| Formula | Space group | System | Theory | Remark | ΔEf [eV] |
|---|---|---|---|---|---|
| Si3Sn | P-4m2 | neutral Li interstitial, under +1.6% of biaxial strain in the (001) plane, 32-atom cell, Si-rich | revPBE | doubtful: it includes the strain energy of another functional's geometry | 0.08 |
| chalcopyrite ZnSiAs2 | - | neutral point defect As_Zn, supercell size: 32 atoms, reference: pure elements | SevenNet-0 (machine-learned potential) | - | 0.92 |
| Ti2HfCN2 | Imm2 | neutral Ti vacancy (site 2 of 2), 30-atom cell, from the pure elements | PBEsol | - | 4.78 |
| Ru3IrO8 | C2/m, no. 12 | neutral point defect V_Ru (site 2 of 2), supercell size: 24 atoms, reference: pure elements | PBE | doubtful: it includes the strain energy of another functional's geometry | 3.99 |